Computed values

## trigonal K2In4O7 (space group P-31m)
DFT (r2SCAN) results
atomic volume: 15 Å^3/atom